| crystal | symmetry | theory | remark | formation energy [eV per atom] |
|---|---|---|---|---|
| K3Ag3Bi2 | R-3m | DFT-r2SCAN | - | -0.34 |
| Cd4HgSe5 | R3m | vdW-DF3-opt1 | - | -0.47 |
| AlGa3N4 | Amm2 | DFT-HSE06 | - | -0.74 |
| Ta4Nb5 | P-3m1 | rSCAN | doubtful: it includes the strain energy of another functional's geometry | 0.00 |
| BaSr5SO3Te2 | Cm | DFT-r2SCAN | - | -2.41 |
| In3SeS | P2/m | DFT-r2SCAN | - | -0.49 |
| Hf3NbNi2 | Fmm2 | DFT (LDA) | - | -0.35 |
| Ba2SrTiSn2O9 | P-3m1 | r2SCAN+D3(BJ)-ATM | - | -2.83 |
| Ag2In2Zr2Te5Se | Pm | DFT (LDA) | doubtful: it includes the strain energy of another functional's geometry | -0.50 |
| SnSiS2Se2 | C2 | PET-OMat-S (machine-learned potential) | - | -0.44 |
| Na2Hg2TeSe | C2/m | DFT-PBEsol | - | -0.49 |
| YScPdPt | Amm2 | r2SCAN+SOC | - | -1.10 |